## gaseous Zn2(C6H14NO)2(Et)2 in the saturated vapor over solid Zn2(C6H14NO)2(Et)2 (C6H14NO has SMILES CC([O-])CCN(C)C), crystal of discrete molecules packed in P1̄, 2 f.u. in the primitive cell
rev-vdW-DF2 results
remark: this method missed its lab check on differences between like compounds; melting and decomposition are ignored; this method overstates metal-organics' vapor pressures, on average over tenfold; the volume may be wrong, to judge by measurements; this functional's sublimation energies depend on the pseudopotentials
mole fraction at the temperature giving a vapor pressure of 1 Torr: 0.98

## gaseous GaAsC12H28 in the saturated vapor over solid Ga2(C8H18As)2(Et)4 (C8H18As has SMILES CC(C)(C)[As-]C(C)(C)C), molecular crystal, space group P2/c, 2 formula units per primitive cell, hypothetical packing copied from the In analogue
r2SCAN-D4//rev-vdW-DF2 results
remark: the same calculation in rev-vdW-DF2 missed its lab check on differences between like compounds; melting and decomposition are ignored; this method overstates metal-organics' vapor pressures, on average over tenfold
mole fraction at the temperature giving a vapor pressure of 1 Torr: 0.015